At the DFT (r2SCAN) level, SrCa3Y2Hf8Cu3Te6 (Cmmm, orthorhombic) shows a ΔEf of -0.96 eV per atom.

At the r2SCANh level, KFeSi3O8 (P-1) shows a ΔEf of -2.75 eV per atom.

At the r2SCAN+rVV10 level, K2Pd (Fm-3m, cubic) shows a calculated smallest valence-to-conduction band separation at the same k-point of 1.22 eV.

At the r2SCAN+rVV10 level, the (111) surface of Ta2Co2AlSb (I-42d) (no spin) (remark: may be polar) shows a surface energy γ of 2.77 J/m^2.

According to DFT (PBEsol), the (110) surface of Hf4CuAu3 (Pmm2) (remark: perhaps lowered by a distortion) has a surface energy γ of 1.73 J/m^2.

According to DFT (r2SCAN), Li4Sr3CaGa3AlN8 (Pm, monoclinic) has a clamped-ion permittivity ε∞ computed with the r2SCAN functional of 5.38.

At the DFT (r2SCAN) level, VFeOsAl (F-43m) shows a density of 10.72 g cm⁻³, an energy relative to competing phases of 29 meV atom⁻¹ and a cohesive energy (E_coh) of 5.68 eV per atom.

At the DFT (r2SCAN) level, the γ′-Cu3Al (102) surface shows a surface energy γ of 1.62 J/m^2.

At the DFT (r2SCAN) level, the CsInS2 (11-1) surface (C2/c, monoclinic) shows a surface energy γ of 0.36 J/m^2.

At the DFT (r2SCAN) level, Mn3Fe3As2S (P-62m, hexagonal) shows a ΔEf of -0.23 eV per atom.

At the DFT (r2SCAN) level, Zn2(AsO4)(OH) (P-1) shows a modulus of rigidity of 32 GPa and an E-modulus of 82 GPa.

According to r2SCAN+rVV10, the CaPbTe2 (10-14) surface (R-3m, rhombohedral) has a surface energy γ of 0.39 J/m^2.

At the r2SCAN, against HSE06's band edges level, a Cu interstitial defect in orthorhombic CaBi2Ta2O9 shows a donor level below the CBM of 0.51 eV, an acceptor level above the VBM of 3.74 eV and a deepest defect transition level, from the nearer of the VBM and CBM of 1.79 eV.

According to DFT (r2SCAN), Fe4ZnGa (C2/m, monoclinic) has a bulk modulus B of 161 GPa.

According to the study of a defect (r2SCAN, against HSE06's band edges), a H interstitial defect in AgZn2AlTe4 (I-4, tetragonal) has a formation energy of the defect with the Fermi level at mid-gap, under growth conditions that favour it of 1.93 eV.

At the DFT (r2SCAN) level, Mo2ReIr2B3 (R3m, rhombohedral) shows a net magnetization of 0.00 μ_B/atom.

According to DFT (r2SCAN), the Cd(NH3)F2 (10-11) surface (R3m, rhombohedral) (remark: perhaps lowered by a distortion) has a surface energy γ of 0.32 J/m^2.

At the the study of a defect in HSE06 (on r2SCAN's structures) level, substitutional Mg on the Li site in NaLi15O8 (F-43m, cubic) shows a dopant donor ionisation energy from the conduction-band edge calculated with HSE06 of 0.51 eV and a deepest defect level from the nearest band edge (HSE06) of 0.51 eV.

According to r2SCAN+rVV10, LiBa2Sr2BiTe3 (P63/mmc, hexagonal) has a ΔEf of -1.72 eV per atom.

According to DFT (r2SCAN), LuIn3 (Pm-3m, cubic) has a ΔEf of -0.42 eV per atom.

According to DFT (r2SCAN), the SrLaIrH6Te (001) surface (P2/m, monoclinic) has a surface energy γ of 0.42 J/m^2.

According to DFT (r2SCAN), Mo3Al2C (P4132) has a modulus of rigidity of 91 GPa and an E-modulus of 240 GPa.

According to r2SCAN+rVV10, Sc4Hf9S24 (C2/m, monoclinic) has a modulus of rigidity of 28 GPa and an E-modulus of 68 GPa.

According to PET-MAD, on structures that it relaxed and DFT didn't, the (001) surface of TiW2Au (P4/nmm) (remark: on (001), next to Au and Ti) has an energy barrier for dissociating gaseous H2 on the surface from a machine learning force field (MLFF), with structures optimised by the same model of 0.46 eV, a H2 dissociation barrier from the adsorbed state, with energies and relaxed structures from a machine-learned interatomic potential of 0.52 eV and an energy of the H2 dissociation transition state, optimised and evaluated with a machine-learned interatomic potential of 0.46 eV.